Calculated properties

Crystal & Method & Remark & Shortest bond from adsorbate Al to surface Mo [Å] & Shortest bond from adsorbate Br to surface Mo [Å] & Shortest bond from adsorbate H to surface Mo [Å] & Al-Br bond length within the adsorbate [Å] & Longest Al-H bond length within the adsorbate [Å] \\
\hline
AlH$_{3}$Br adsorbed on the Mo(110) surface & rev-vdW-DF2 & a bond is so stretched that an adsorbate may be little more than its pieces; some starts fell apart, so it may be short-lived & 2.62 & 2.69 & 1.84 & 2.81 & 1.85 \\